With DFT (r2SCAN), we obtain for Y3SiC in Pm-3m a N(E) within ~0.2 eV of E_F of 0.419 states/eV per atom.